With PET-OMat-S (machine-learned potential), we obtain for ordered In0.75Ga0.25P0.5Sb0.5 (C2/m, no. 12) (remark: without LO-TO splitting) a highest optical phonon frequency at Γ of 190 cm^-1.

Calculations on Pb3SnSe3Te (R3m) with GFN1-xTB (tight binding) yield an average volume per atom of 25.9 A^3/atom.